Calculated properties

silver gold oxide (Ag3AuO2) (space group R-3m) by HSE06 -> a 6.985 Å, cell length c 7.776 Å, ρ 8.378 g/cc, mean nearest-neighbor separation 2.052 Å
Al4N3P (space group P-43m), biaxially strained by +1.5% in the (001) plane by vdW-DF-cx -> strain-induced change in total energy 3.404 meV per atom, mean biaxial stress (tension positive) 2.799 GPa
AuPt (space group Pmmn) by PBEsol -> e-ph coupling constant 0.298, electronic MFP λe (T = 300 K) 12.29 nm
strontium calcium zirconium nitride (SrCa2Zr3N6) (space group C2/m) by LDA (remark: doubtful: it includes the strain energy of another functional's geometry) -> CaZrN2–SrZrN2 mixing energy (R-3m endmembers as reference) 15.41 meV per atom
HfZn3 (space group P4/mmm) by r²SCAN -> ρ 9.843 g/cc, mean nearest-neighbor separation 2.702 Å, a 2.971 Å, cell length c 7.158 Å, Hf-site bond length averaged over the 12 nearest neighbours 2.915 Å
Ga3InBNP4 (space group Cm) by HISS -> calculated VBM–CBM gap 1.17 eV
NaCaP (space group P-62m) by PET-OMAD-S (machine-learned potential) -> average volume per atom 22.2 Å^3/atom
intermetallic Y3CuZn2 (space group P4/mmm) by MACE-MPA-0 (machine-learned potential) -> min. optical phonon freq. at Γ (imag. as negative) 69.55 cm-1